{"compound": "ferroelectric LN", "system": "ruthenium at the lithium position", "method": "HSE06 hybrid DFT", "remark": "less sure for a partly filled d or f shell; the host's gap is unsure", "(+5/+4) level relative to the valence band maximum [eV]": 0.77, "(+5/+4) level's depth below the conduction band minimum [eV]": 4.46, "(+4/+3) level relative to the valence band maximum [eV]": 2.03, "(+4/+3) level's depth below the conduction band minimum [eV]": 3.20, "(+3/+2) level relative to the valence band maximum [eV]": 2.62, "(+3/+2) level's depth below the conduction band minimum [eV]": 2.61}
{"compound": "zinc-blende SiGe", "space_group": "F-43m", "system": "Co on Si's site, an ordered alloy, in its lowest form at each charge", "method": "DD-r2SCAN", "remark": "not checked against measurements", "algebraically smallest eigenvalue of P_ij, the elastic dipole tensor, in the -1 charge state with E_F at the valence-band edge (positive if the crystal expands) [eV]": -5.3, "P_2 (principal elastic dipole components ordered P_1 ≤ P_2 ≤ P_3, positive = expansive), q = -1, E_F = E_VBM [eV]": 1.5, "highest principal component of the elastic dipole tensor, P_max (charge state -1, Fermi level at the valence band maximum, positive for expansion of the host) [eV]": 1.5}
{"compound": "amorphous Ga-Zn oxide (Ga:Zn = 1:5)", "system": "Zn atom (bonded to 4 O; 2.57 Å from the defect) at interstitial H (charge -1; as a hydroxyl; nearest metals Zn at 2.5 Å, Zn at 2.6 Å, Zn at 2.7 Å, Zn at 3.0 Å and Zn at 3.0 Å)", "method": "r2SCAN meta-GGA", "remark": "such values missed their lab check; a learned potential made the glass; it may ionize in a larger cell; metals trap two of the electrons, and in HSE06 such forms are almost never as stable as charge +1", "C_Q (e²qQ/h) of ⁶⁷Zn [MHz]": 22.0, "η_Q": 0.17}
{"compound": "near-interface oxygen vacancy in a-HfO₂/a-InGaZnO₄", "system": "0.0 Å into the amorphous HfO2 from interface 1, at a site bonded to 2 Hf + 1 In + 1 Zn", "method": "HSE06 hybrid DFT", "remark": "one site in one model", "net spin polarization N↑ − N↓ in charge state 0 [μB]": 0.00, "minimum Zn-Hf distance across the vacancy (q = 0) [angstrom]": 3.10}
{"compound": "elementary step chain-C6* → CCCC* + C2* on Mo₃Si(110) (Si termination)", "system": "chain-C6: a chain of bare carbon atoms", "method": "optB88-vdW//rev-vdW-DF2", "remark": "the same calculation in rev-vdW-DF2 missed its lab check", "E_a from the adsorbed reactant [eV]": 1.06}
{"compound": "gaseous IrS⁻", "system": "triplet, anion of: iridium monosulfide", "method": "B2GP-PLYP-D3(BJ)//ωB97X-D3(BJ)", "relative electronic energy of the quintet state (triplet = 0) [eV]": 0.46}
{"compound": "adsorbed CH₃CCHC on Ni–Si-terminated NiSi(010) (lattice constants ordered b < a < c)", "method": "optB88-vdW//rev-vdW-DF2", "remark": "the same calculation in rev-vdW-DF2 missed its lab check", "formation energy relative to CH₄(g) and H₂(g) [eV]": 3.53}
{"compound": "bixbyite yttrium(III) oxide", "system": "silver at the yttrium position, on the 8a site with 6 O neighbours at a mean 2.28 Å, with the pure elements as reservoirs", "method": "rev-vdW-DF2 with HSE06 band edges", "remark": "not checked against measurements", "formation energy with the Fermi level at midgap [eV]": 9.08, "equilibrium charge state for a mid-gap Fermi level [e]": -2}
{"compound": "Cu", "space_group": "Fm-3m", "system": "cleavage through a sheet of Li on Cu sites in the (111) plane, 4.52 Li per nm² or 1 per 4 primitive cells of the plane, neutral cell, cut between atomic planes 2.06 Å apart", "method": "r2SCAN+rVV10 on r2SCAN geometries", "remark": "not checked against measurements", "change in unrelaxed cleavage energy per Li atom with respect to the pristine crystal [eV]": -0.27, "critical stress σ_c for rigid cleavage, estimated at the r²SCAN peak-stress opening [GPa]": 22.2, "relative change in maximum cleavage stress with respect to the pristine crystal, estimated at the separation where the r²SCAN traction peaks [%]": -7.9}
{"compound": "the aqueous half-reaction [FeF(H2O)5]²⁺ + e⁻ ⇌ [FeF(H2O)5]⁺", "method": "ωB97M-V/SMD//B3LYP-D4 with 12 explicit outer waters", "remark": "the method's mean absolute error on like measurements is 0.19 V", "standard reduction potential E° versus the standard hydrogen electrode [V]": 1.10}
{"compound": "gaseous SbH2(tBu)", "method": "PBE0-D3(BJ)", "dipole moment μ [D]": 1.01, "energy of the highest-lying occupied molecular orbital [eV]": -6.71, "computed HOMO–LUMO gap [eV]": 6.21, "E_ZPE [kJ mol⁻¹]": 353.2, "molar entropy under standard conditions of pressure, 298 K [J/(mol K)]": 367, "harmonic wavenumber of the strongest infrared band [cm⁻¹]": 1944}
{"compound": "hafnium", "space_group": "P6₃/mmc", "system": "oxygen hopping between interstitial positions", "method": "RPBE on rescaled r2SCAN geometries", "remark": "the same calculation in r2SCAN missed its lab check on diffusivities", "migration energy for three-dimensional diffusion excluding zero-point energy [eV]": 1.87, "3D diffusion barrier with r2SCAN zero-point correction [eV]": 1.87}
{"compound": "diamond (carbon)", "system": "substitutional fluorine, net spin 0 μB at charge +1 and 1 μB at charge 0", "method": "HISS", "mass-weighted displacement ΔQ between charge states +1 and 0 [amu^½ Å]": 1.33, "max. atomic displacement, +1/0 [angstrom]": 0.28}
{"compound": "Si₂₈B₆P₄O₇₅ model of BPSG with three B and two P for every 14 Si", "system": "one CO2 molecule, at one cell's lowest site, centred 2.88 Å from the nearest atom of the undisturbed glass, closest contact O to B 2.71 Å", "method": "r2SCAN+rVV10", "remark": "not checked against measurements; the glass is a bond-switching model", "energy of solution from the gas phase (negative if energetically favourable) [eV]": -0.40, "zero-point energy (ZPE) contribution to the energy of solution [eV]": 0.03}
{"compound": "La,W-codoped polar orthorhombic Hf₀.₅Zr₀.₅O₂ (Pca2₁) with 12.5% La and 6.25% W on the cation sites", "system": "stress-free, one quasi-random Hf13Zr13La4W2O64 cell, single domain, axis 1 the long one and 3 along the polarization as counted from fluorite", "method": "GGA-PBEsol", "remark": "not checked against measurements", "piezoelectric stress constant e33 [C/m²]": -1.75, "piezoelectric stress constant e31 [C/m²]": -1.96, "piezoelectric stress constant e32 [C/m²]": -1.19, "piezoelectric stress constant e15 [C/m²]": -0.23, "piezoelectric stress constant e24 [C/m²]": 0.58}
{"compound": "isolated slab with 6 metal-atom layers built from bulk P21/c HfO₂ in the (-111) orientation", "system": "bare, doped with 1 La for Hf and 1 interstitial H per 44 Å² cell, dopants in the outermost cation layer", "method": "r2SCAN+rVV10", "remark": "this method missed its lab check", "relative energy of La at this site vs. the film center (negative if more stable here) [eV per La]": -2.943}
{"compound": "amorphous SiO2 with 4.1 OH per nm²", "system": "bis(acetylacetonato)dicarbonylruthenium adsorbed on a full inhibitor layer of acetic acid (bound by AcOH + OH* → C2H3O2* + H2O; 3.4 per nm²), less one molecule per cell,, 1.45 nm² cell, gas at 10 Pa", "method": "transition-state theory on rev-vdW-DF2//r2SCAN+rVV10", "remark": "not checked against measurements; one patch of a glass that a learned potential made; the slab has a lower form; with estimated vibrations", "log10 of the equilibrium fractional coverage by the intact molecule at 250 °C, ignoring reactions": -7.0}
{"compound": "gas-phase reaction HfCl3(NC4H8) → HfCl3 + NC4H8", "system": "NC4H8: pyrrolidino", "method": "a collision-limit estimate on r2SCAN-D4//PBE0-D3(BJ)", "remark": "not checked against measurements", "log10 of the upper limit to the high-pressure-limit rate constant (s⁻¹) at 200 °C": -22.5, "log10 of the upper limit to the high-pressure-limit rate constant (s⁻¹) at 300 °C": -15.3, "log10 of the upper limit to the high-pressure-limit rate constant (s⁻¹) at 400 °C": -10.2}
{"compound": "SiH₃SiH₂SiH₂/RhSi(011) (MnP-type, Si-terminated, axes b < a < c)", "method": "optB88-vdW//rev-vdW-DF2", "remark": "the same calculation in rev-vdW-DF2 missed its lab check", "formation energy relative to SiH₄(g) and H₂(g) [eV]": -1.54}
{"compound": "a-InGaZnO₄ obtained at a quenching rate of 270 K ps⁻¹", "system": "Zn atom (bonded to 4 O at 1.92 to 2.12 Å), defect-free, quenched sample 5", "method": "HSE06 on r2SCAN geometries", "remark": "such values missed their lab check; a learned potential made the glass", "C_Q (e²qQ/h) of ⁶⁷Zn [MHz]": 25.3}
{"compound": "aluminum", "space_group": "Fm-3m", "system": "substitutional-interstitial Ti-N pair (Ti on the Al site), 108-site supercell", "method": "PBEsol on rescaled r2SCAN geometries", "remark": "not checked against measurements; takes r2SCAN's k-mesh correction, which is too large for this functional; the interaction reaches far, so further shells and periodic images may matter; only an order of magnitude, with no vibrational entropy", "log10 of the equilibrium association constant K = [XY]/([X][Y]) in dilute solution at 100 °C (pair and free-solute concentrations per host atom)": 3.0, "log10 of the equilibrium association constant K = [XY]/([X][Y]) in dilute solution at 400 °C (pair and free-solute concentrations per host atom)": 2.1}
{"compound": "otherwise Cl-terminated Si(001)-(2×1)", "system": "reaction H* + H* → H2(g) (recombinative desorption) at the two atoms of one dimer (Si-H and Si-H), 2.36 nm² cell", "method": "transition-state theory on r2SCAN+rVV10", "remark": "this method missed its lab check on barriers", "lg(k/s⁻¹) at 400 °C": -6.1, "lg(k/s⁻¹) at 600 °C": -1.6, "lg(k/s⁻¹) at 800 °C": 1.2, "lg(k/s⁻¹) at 1000 °C": 3.2}
{"compound": "dissociative attachment of a free electron to ZrO(OH) (gas phase, products Zr(OH)⁻ and O)", "method": "CCSD(T)//ωB97X-D3(BJ)", "remark": "not checked against measurements", "thermodynamic threshold (T = 0 K) [eV]": 7.22}
{"compound": "dissociative attachment of a free electron to an isolated TiH molecule producing Ti and H⁻", "method": "ωB97M-V//ωB97X-D3(BJ)", "remark": "not checked against measurements; a ground state's spin is unsure", "thermodynamic threshold (T = 0 K) [eV]": 1.51}